Computed values

MS1 run on Hf2SiGeO8 (I-4m2) finished: energy of mixing from HfSiO4 and HfGeO4 in the I41/amd structure = 6.322 meV/atom